With r²SCAN, we obtain for Al2GaPtSc3Ge2 (No. 38) an occupation n_3d per Sc atom of 1.9, a Sc 3d-band center vs. EF (occupied states) of -2.48 eV, an occupation n_5d per Pt atom of 8.9, a Pt 5d-band center vs. EF (occupied states) of -4.83 eV, an occupation n_4s per Ga atom of 1.1 and a Ga 4s-band center vs. EF (occupied states) of -7.73 eV.